{"formula": "Sr2Pd3CdBi4", "sg": "P-4m2", "xc": "r2SCAN+SOC", "calculated band gap [eV]": 0.00}
{"formula": "LaLuAsBi", "sg": "R3m, rhombohedral", "case": "+1.5% biaxial strain in the (0001) plane", "xc": "r2SCAN meta-GGA", "strain normal to the (0001) plane [%]": -1.378}
{"formula": "InGa5AsBi5", "sg": "P3m1", "xc": "HSE06 hybrid DFT", "calculated band gap [eV]": 0.00}
{"formula": "Ag2ZnSiS2Se2", "sg": "C2, monoclinic", "xc": "PET-MAD-S 1.6 (machine-learned potential)", "lowest optical phonon at the zone centre (negative if imaginary) [cm⁻¹]": 41.12}
{"formula": "PX-phase PbTiO3", "case": "-3.6% uniaxial strain along [001], other dimensions held", "xc": "MACE-MPA-0 (machine-learned potential)", "energy relative to the unstrained cell [meV/atom]": 10.43, "uniaxial stress, positive in tension [GPa]": -6.213}
{"formula": "GaAlPSb", "sg": "P2/m, monoclinic", "xc": "PET-OMAD-S (machine-learned potential)", "elastic Debye temperature [K]": 268.0}
{"formula": "Cs4Ca4AsPSb2", "sg": "Aem2, orthorhombic", "case": "at 3 GPa", "xc": "r2SCAN meta-GGA", "volume [Å³/atom]": 35.7}
{"formula": "Cs2H2Te", "sg": "C2/c, monoclinic", "case": "+1% biaxial strain in the (010) plane", "xc": "MS-PBEl", "volume [Å³/atom]": 38.7}
{"formula": "ZrNb4N5", "sg": "C2/m, monoclinic", "xc": "PET-OMat-S (machine-learned potential)", "lowest optical phonon at the zone centre (negative if imaginary) [cm⁻¹]": 90.96}
{"formula": "Ag2ZnSiS4", "sg": "Pc, monoclinic", "case": "+1.5% uniaxial strain along [001]", "xc": "DFT (PBEsol)", "calculated smallest direct gap [eV]": 1.732, "measured": "unstrained Ag2ZnSiS4 (monoclinic, Pc): band gap = 3.28 eV (direct)"}
{"formula": "Lu3SiN", "sg": "Cmcm", "xc": "BLYP", "calculated band gap [eV]": 0.00}
{"formula": "Mo2Ag2CoAl3", "sg": "P4mm, tetragonal", "xc": "HSE06 hybrid DFT", "remark": "doubtful", "formation energy [eV/atom]": 0.06}